Simulation summary

gas-phase reaction CH3C(CH3)NH → CH3C(CH3)N + H by a collision-limit estimate on CCSD(T)//PBE0-D3(BJ) with Lindemann falloff (remark: not checked against measurements) -> upper bound on the rate constant as log10(k/s⁻¹), 300 °C, 100 Pa N2 -17.7
gas-phase reaction CH3C(CH2)NC(CH3)NC(CH3)CH3 → CH3C(CH2)NCNC(CH3)CH3 + CH3 by a collision-limit estimate on ωB97M(2)//PBE0-D3(BJ) with Lindemann falloff (remark: not checked against measurements) -> upper bound on the rate constant as log10(k/s⁻¹), 300 °C, 100 Pa N2 -12.9